According to DFT (r2SCAN), substitutional C on the Sn site in ordered Sn₀.₃₇₅Ge₀.₆₂₅ [P-43m] (x_C = 16.7%) has a density of states within about 0.4 eV of the Fermi level of 0.188 states/eV per atom.
According to r2SCAN+SOC, IrHf₂ [Fd-3m] has a density of states within about 0.4 eV of the Fermi level of 0.763 states/eV per atom.
At the DFT (r2SCAN) level, substitutional Cd on the Ga site in GaMnMoC [P-3m1] (sublattice concentration 1/8) shows a density of states within about 0.4 eV of the Fermi level of 0.420 states/eV per atom, a spin polarisation near the Fermi level of -20.92 %, a net spin moment of the cell of 19.69 μB and a largest spin moment on one atom of 2.664 μB.
At the SCAN level, TaMo₂TiSi₄ [Pmm2] shows a density of states within about 0.4 eV of the Fermi level of 0.440 states/eV per atom.
At the DFT (PBEsol) level, SnIn₂Pd₂RhY₃ [Cm] shows a density of states within about 0.4 eV of the Fermi level of 0.640 states/eV per atom.
At the DFT (r2SCAN) level, substitutional Cu on the Si site in Ti₅Si₃ [P6₃/mcm] (x_Cu = 16.7%) shows a density of states within about 0.4 eV of the Fermi level of 0.750 states/eV per atom.
At the HISS level, Nb₄HfC₃ [P6₃/mmc] shows a density of states within about 0.4 eV of the Fermi level of 0.351 states/eV per atom, an elastic constant C11 of 493.3 GPa, an elastic constant C12 of 145.1 GPa, an elastic constant C13 of 121.5 GPa, an elastic constant C33 of 493.7 GPa and an elastic constant C44 of -523.7 GPa.
According to DFT (PBEsol), substitutional vanadium on the Mo site in MoTa₅ [P-3m1] (sublattice concentration 1/6) has a density of states within about 0.4 eV of the Fermi level of 1.157 states/eV per atom.
According to DFT (PBEsol), a neutral vacancy on the Sn sublattice (site 2 of 2) in Sn₃GaIn₁₂ [P4/mmm] (32-atom host supercell) has a density of states within about 0.4 eV of the Fermi level of 0.489 states/eV per atom.
According to DFT (PBEsol), Ca2Ni [Pnma] has a density of states within about 0.4 eV of the Fermi level of 0.796 states/eV per atom.
According to DFT (PBEsol), substitutional N on the C site in RuU₂C₂ [I4/mmm] (sublattice concentration 1/10) has a density of states within about 0.4 eV of the Fermi level of 1.555 states/eV per atom, a spin polarisation near the Fermi level of 19.81 %, a net spin moment of the cell of 3.854 μB and a largest spin moment on one atom of 0.361 μB.
According to r2SCAN+D3(BJ), substitutional Y on the Ta site (14-fold site) in Ta₂Se [P4/nmm] (sublattice concentration 1/16) has a density of states within about 0.4 eV of the Fermi level of 0.505 states/eV per atom.
At the optB88-vdW level, a neutral vacancy on the Ti sublattice in NbTaTi₂C₄ [I4/mmm] (32-atom host supercell) shows a density of states within about 0.4 eV of the Fermi level of 0.293 states/eV per atom.
According to r2SCAN+rVV10, substitutional Mo on the Fe site in AlCo₂FeC [P2/m] (sublattice concentration 1/6) has a density of states within about 0.4 eV of the Fermi level of 0.601 states/eV per atom, a spin polarisation near the Fermi level of -32.79 %, a net spin moment of the cell of 20.54 μB and a largest spin moment on one atom of 2.127 μB.
At the TM level, HfFe₂Si₂ [Pbcm] shows a density of states within about 0.4 eV of the Fermi level of 0.591 states/eV per atom, a spin polarisation near the Fermi level of 0.02 % and a largest spin moment on one atom of 1.231 μB.
According to hybrid DFT (HSE06), Ti substituting for Zr in ZrCuGe [Pnma] (1 in 8) has a density of states within about 0.4 eV of the Fermi level of 0.334 states/eV per atom.